Simulation summary

compound & space group & system & theory & remark & result \\
\hline
gas-phase protonolysis TS for MoO$_{2}$BrF + HF → MoO$_{2}$F$_{2}$ + HBr & - & S = 0 pathway & ωB97X-D3(BJ) & - & breaking Mo–Br bond length 2.76 Å; Mayer bond order (MBO) of the Mo–Br bond being broken 0.52; breaking H–F bond length 1.32 Å; Mayer bond order (MBO) of the H–F bond being broken 0.26; interatomic distance R(Mo-F) of the incipient bond 2.02 Å; forming-bond Mo-F Mayer BO 0.49 \\
hydroxylated hexagonal La2O3(0001), with 10.0 OH per nm² & - & C atom (in C5H7O2; bonded to O and 2 C; one of 2 alike) of reacted acetylacetone (enol) (split into C5H7O2 (on La) and H (on O)), coverage 0.83 per nm² & PBEsol ΔSCF on r²SCAN+rVV10 geometries & not checked against measurements; one of several forms of this termination; the surface is metastable, as it has a lower form; other products may be lower; a little less sure, as it converged slowly & carbon 1s core-level binding-energy shift relative to C bonded to O and 2 C in gaseous Hacac, C-O 1.25 Å, C-C 1.43 to 1.50 Å -2.02 eV \\
amorphous Ga-Zn mixed oxide with a molar Ga-to-Zn ratio of 1:2 & - & Zn atom (bonded to 4 O; 3.62 Å from the defect) at an O vacancy holding one H (charge +1; as H on metal; the missing O was bonded to 2 Ga and 1 Zn; nearest metals Zn at 1.9 Å, Ga at 2.0 Å, Ga at 2.4 Å, Zn at 3.2 Å and Ga at 3.3 Å) & LAK on r²SCAN geometries & such values missed their lab check; a learned potential made the glass; the sign means little, as η is near 1 & ⁶⁷Zn quadrupole coupling constant (C_Q) 14.2 MHz \\
a single Cl adatom on Au(111) & - & - & r²SCAN+rVV10 & not checked against measurements & adatom adsorption energy, E$_{ads}$ = E(slab+atom) − E(slab) − E(atom) -2.692 eV \\
beta-Si$_{3}$N$_{4}$ & - & Se$_{\mathrm{N}}$, charge +2, spin 1/2, on the N site with 3 Si at a mean 1.73 Å, about C3h symmetry, nucleus: Si with 4 N at 1.72 to 1.78 Å, 3.39 Å from the atom with the most spin, mean of 6 alike & DD-PBE0 on HSE06 geometries & - & N↑ − N↓ in the atom's Voronoi cell 0.000 electrons \\
Mo & Im-3m & O-P pair (interstitial O and P on Mo's site), 108-site supercell & RPBE on rescaled r²SCAN geometries & not checked against measurements; the interaction reaches far, so further shells and periodic images may matter; only an order of magnitude, with no vibrational entropy & log₁₀ K$_{pair}$ at 100 °C (dilute-limit equilibrium ratio of pair concentration to the product of isolated-solute concentrations, all per host atom) 10.4; log₁₀ K$_{pair}$ at 400 °C (dilute-limit equilibrium ratio of pair concentration to the product of isolated-solute concentrations, all per host atom) 6.0 \\
bilayer of WSiGeN4 (N-Ge-N-W-N-Si-N from the bottom) on WSiGeN4 (N-Si-N-W-N-Ge-N from the bottom) in AbBcBbA BcCaCcB stacking & - & site letters run upward through the stack, cations lowercase and anions uppercase & r²SCAN+rVV10 & not checked against measurements & VB edge position at Γ relative to E$_{vac}$ on the upper side -4.880 eV; layer-resolved VBM weight (layer 1, numbered bottom to top) 69 %; layer-resolved VBM weight (layer 2, numbered bottom to top) 31 %; conduction band minimum at K relative to the top vacuum level -3.245 eV; CBM weight on layer 1 from the bottom 0.00 %; CBM weight on layer 2 from the bottom 100 % \\
Y substituted at the Zr position in non-crystalline Zr$_{41}$Si$_{11}$N$_{48}$ & - & mean of the per-site values & r2SCAN & not checked against measurements; a learned potential made the glass & E$_{sub}$ with μ_Y and μ_Zr set to the bulk elements 0.21 eV \\